Calculated properties

r²SCAN predicts that Ba3MnSb2O6 (P-3m1) (at 6 GPa) has a D(E) averaged from about 0.4 eV below to about 0.4 eV above E_F of 0.163 states/eV per atom, a spin polarization around the Fermi energy of 28.29 % and a largest on-site spin moment of 4.297 Bohr magnetons.

TASK gives InAlSe2 (I-42d) an average electron effective mass of 0.39 mₑ.

HSE12 gives ZrPt3Se6Te2 (P3m1, no. 156) a calculated energy band gap of 0.0 eV.

LDA gives Mg3Cd2HgSe6 (P3m1, no. 156) an average electron effective mass of 0.09 mₑ.

LDA gives TaWGe (P-62m) a D(E) averaged from about 0.2 eV below to about 0.2 eV above E_F of 0.345 states/eV per atom.

PBEsol gives TiCuB (Cmcm, no. 63) an enthalpy of formation of -0.6 eV atom⁻¹.

PBEsol+D3(BJ) gives Cs2N3Br (P4/mbm, no. 127) a calculated minimum vertical band gap of 3.965 eV.

HSEsol predicts that LiCdBN2 (I-4m2) has an average volume per atom of 14 Å3/atom.

DD-PBE0 gives C14H14Cl2ZnN2O (P-1) a calculated energy band gap of 4.0 eV.

HSE06 predicts that VMoF6 (P4/mmm, no. 123) (ordered, space group P4/mmm, 67% unlike pairs) has a total magnetic moment per atom of 0.6 μB per atom.

PET-MAD-S 1.6 (machine-learned potential) predicts that Sr2Mg5Si3 (P4mm, no. 99) has a Hill-averaged shear modulus G_H of 34.42 GPa, an E_Hill of 82.17 GPa, a C11 of 90.86 GPa, a C12 of 16.05 GPa, a C13 of 26.02 GPa and a C33 of 84.53 GPa.

HSE06 predicts that Zn6S3Se2Te (R3m, no. 160) (strained +4.5% in shear between [0001] and [1-100]) has a calculated minimum vertical band gap of 1.243 eV, a strain energy E_s of 3.620 meV per atom and a shear component of the stress tensor of 1.142 GPa.

HSE06 predicts that ErZrCo2 (Fm-3m) has a D(E) averaged from about 0.2 eV below to about 0.2 eV above E_F of 0.358 states/eV per atom, a spin polarization around the Fermi energy of 35.40 % and a largest on-site spin moment of 2.751 Bohr magnetons.

r²SCAN predicts that Cu4PbSiS4Se2 (Cm, no. 8) has a density ρ of 5.283 g/cm3, a ⟨d_NN⟩ of 2.258 angstrom, a length of lattice vector a of 6.646 angstrom, a b-axis lattice constant of 11.59 angstrom, a unit-cell parameter c of 6.645 angstrom and a ∠(a, c) of the conventional cell of 107.6 degrees.

LDA+SOC gives Na2Se (Pn-3m) (on the lattice of Ag2Se) a hole conductivity effective mass (directional harmonic mean) of 0.634 mₑ.

PET-OMAD-S (machine-learned potential) gives FeB-type ZrGe an enthalpy of formation of -0.9 eV atom⁻¹.

r²SCAN gives Fe2NiPb (P4/mmm) a D(E) averaged from about 0.2 eV below to about 0.2 eV above E_F of 0.709 states/eV per atom, a mean Fermi velocity ⟨v_F⟩ of 3.921 10⁵ m/s, a spin polarization around the Fermi energy of -46.33 %, a C11 of 165.2 GPa, a C12 of 143.3 GPa and a C13 of 91.44 GPa.

r²SCAN predicts that PdSi3P4 (I-42m, no. 121) has an average volume per atom of 18 Å3/atom.

MGGAC gives SrFeRuO6 (P-31m, no. 162) (remark: doubtful: the run may have ended in a false, metastable or unconverged electronic or spin state) a total magnetic moment per atom of 0.6 μB per atom.

MACE-MPA-0 (machine-learned potential) predicts that NaAuS2 (C2/m, no. 12) has an enthalpy of formation of -0.5 eV atom⁻¹.

SOGGA predicts that La2FePdGe4 (Amm2) (spins ferromagnetic) (remark: doubtful: it includes the strain energy of another functional's geometry) has an enthalpy of formation of -0.7 eV atom⁻¹.

MS-B86bl predicts that BaOsSbO6 (P312, no. 149) (remark: doubtful: it includes the strain energy of another functional's geometry) has an enthalpy of formation of -1.5 eV atom⁻¹.

PBEsol gives Zr2MgN (Cmcm, no. 63) (remark: without LO-TO splitting) a highest-frequency Γ mode without LO–TO splitting of 537 cm-1.

PBEsol predicts that Ti2Fe2Rh2InAl (P-4m2, no. 115) has an average volume per atom of 14 Å3/atom.

TASK gives Se (C2/c) (at 4 GPa) an average electron effective mass of 0.31 mₑ.

SevenNet-0 (machine-learned potential) predicts that TaMoRuCo5 (Pmm2, no. 25) has an average volume per atom of 12 Å3/atom.

rev-vdW-DF2 gives Nb4CrMoB4 (P4/m) an enthalpy of formation of -0.7 eV atom⁻¹.

MACE-MPA-0 (machine-learned potential) predicts that Mg2CdO3 (P2/m, no. 10) has an average volume per atom of 11 Å3/atom.

LDA gives LiICl2 (P63/mmc) (at 2 GPa) an average volume per atom of 23 Å3/atom.

MACE-MPA-0 (machine-learned potential) predicts that Sc5Ag4Li (P4/mmm, no. 123) has an enthalpy of formation of -0.2 eV atom⁻¹.

r²SCAN predicts that MgSiO3 (Pbca) has a softest optical mode frequency at q = 0 (negative if unstable) of 83.73 cm-1.

r²SCAN gives HfZr2O (C2, no. 5) (under an applied pressure of 9 GPa) a distance from zirconium to the furthest atom in its first coordination sphere of 2.251 angstrom and a ΔV/V of -5.324 %.